First-principles data

We ran PBEsol on HSE06 geometries on the strontium-niobium pair (Sr_{Hf}–Nb_{Hf}) in m-HfO2 (charge -2, spin 1/2, about C1 symmetry, nucleus: Hf with 7 O at 2.05 to 2.24 Å, 3.39 Å from the atom with the most spin) and found that its Voronoi spin population of the atom is 0.009 electrons.
When the zirconium-carbon pair (Zr_{Al}–C_{Al}) in alpha-Al2O3 (space group R-3c) (charge +1, spin 1/2, about C3 symmetry, nucleus: Al with 6 O at 1.77 to 2.21 Å, 3.0 Å from the atom with the most spin, mean of 3 alike) is calculated with PBEsol on HSE06 geometries (remark: this charge is never the stable one), the Voronoi spin population of the atom is 0.004 electrons.
When La on Zr's site next to W on Hf's site in HfZrO4 (space group Pc) (polar orthorhombic phase, Hf and Zr in alternate (001) planes, charge -3, spin 1, about C1 symmetry, nucleus: Hf with 7 O at 2.06 to 2.24 Å, 3.34 Å from the atom with the most spin) is calculated with PBEsol on HSE06 geometries, the Voronoi spin population of the atom is 0.030 electrons.
When the hydrogen-vacancy pair (H_{i}–V_{P}) in GaP (charge -1, spin 1/2, about Cs symmetry, nucleus: Ga with 4 P at 2.35 to 2.37 Å, 3.97 Å from the atom with the most spin) is calculated with HSE06 hybrid DFT, the Voronoi spin population of the atom is 0.029 electrons, the spin-up minus spin-down s occupation in the atom's PAW sphere is 0.009 electrons, the p-orbital spin population in the atom's PAW sphere is 0.014 electrons and the integrated d spin density inside the atomic PAW sphere is 0.004 electrons.
When Mn on Ga's site next to Zn on Ga's site in wurtzite GaN (space group P63mc) (charge +1, spin 1, about Cs symmetry, nucleus: Mn with 4 N at 1.75 to 1.83 Å, part of the defect and with the most spin) is calculated with PBEsol on HSE06 geometries, the Voronoi spin population of the atom is 1.763 electrons.
When Be on Si's site next to Sc on Si's site in 4H-SiC (space group P63mc) (4H polytype, charge -2, spin 1/2, on the hexagonal site of Si and the quasi-cubic site of Si, about Cs symmetry, nucleus: Sc with 5 C at 2.10 to 2.79 Å, part of the defect, 2.11 Å from the atom with the most spin) is calculated with PBEsol on HSE06 geometries, the Voronoi spin population of the atom is 0.101 electrons.
We ran r²SCAN on HSE06 geometries on Au on Si's site next to Te on Si's site in diamond cubic Si (space group Fd-3m) (charge 0, spin 1/2, about Cs symmetry, nucleus: Si with 4 Si at 2.36 to 2.37 Å, 3.81 Å from the atom with the most spin, mean of 2 alike) and found that its Voronoi spin population of the atom is 0.039 electrons.